Calculated properties

crystal	symmetry	system	method	atomic volume [Å3/atom]
WSTe	P63mc	P3m1 order with 40% unlike pairs	SevenNet-l3i5+D3(BJ) (machine-learned potential)	20.7